First-principles data

## α-cristobalite SiO2(101) with 4.9 single silanols per nm², band of the Hf-N stretch of N bonded to two C and Hf (mixed with the rock of CH3 bonded to C; the highest in wavenumber of 3 such; one mode per cell) at the reacting site after the step O-H* + Hf(NEtMe)4 → O-Hf(NEtMe)3* + HNEtMe, 1.6 nm² cell
rev-vdW-DF2 results
remark: not checked against measurements; the product may have lower forms
infrared intensity (per cell, field normal to the surface): 1.7 km/mol

## a-InGaZnO4 (6.9 OH/nm²), band of the antisymmetric deformation of CH3 bonded to C (mixed with the scissor of CH2 bonded to C and N; 4 modes per cell) at the reacting site before the step O-SiH2(NEt2)* + H2O → O-SiH2(OH)* + HNEt2 (earlier: SiH2(NEt2)2 binds at O-H and loses NEt2 as HNEt2), lateral cell size 1.2 nm²
PBEsol results
remark: not checked against measurements; one small patch, and a learned potential made the glass
infrared intensity (per cell, field normal to the surface): 5.3 km/mol

## saturated AlN(10-10) with one Al–NH2 bond per topmost Al and one N–H bond per topmost N, band of the rock of CH3 bonded to C (mixed with the rock of CH3 bonded to N; the higher in wavenumber of 2 such; 2 modes per cell) at the reacting site after the step N-H* + Hf(NEtMe)4 → N-Hf(NEtMe)3* + HNEtMe, lateral cell size 0.9 nm²
rev-vdW-DF2 results
remark: not checked against measurements; the product may have lower forms
infrared intensity (per cell, field normal to the surface): 0.8 km/mol

## Si(111) with 100% of its topmost atoms present as Si–H (one H each), band of the antisymmetric Hf-N stretch of N bonded to two C and Hf (mixed with the rock of CH3 bonded to C; one mode per cell) at the reacting site after the step Si-H* + Hf(NEtMe)4 → Si-Hf(NEtMe)3* + HNEtMe, lateral cell size 1.2 nm²
PBEsol results
remark: not checked against measurements; the product may have lower forms; rough, from few k-points
infrared intensity (per cell, summed over both in-plane directions): 21 km/mol